Calculated properties

With DFT (PBEsol), we obtain for orthorhombic Al<sub>2</sub>GaCuIr<sub>2</sub>Ti<sub>3</sub> (space group Amm2) a lowest optical-branch frequency at the BZ center (negative for an imaginary mode) of 91.79 1/cm. Calculations on γ-TiAl (space group P4/mmm) with HSE06 hybrid DFT yield a lowest optical-branch frequency at the BZ center (negative for an imaginary mode) of 277.4 1/cm. With DFT (PBEsol), we obtain for rhombohedral NbTaC<sub>2</sub> (space group R3m) a lowest optical-branch frequency at the BZ center (negative for an imaginary mode) of 166.3 1/cm. With rVV10, we obtain for rhombohedral Pb<sub>2</sub>STe (space group R-3m) (under an applied pressure of 2 GPa) a lowest optical-branch frequency at the BZ center (negative for an imaginary mode) of 54.38 1/cm.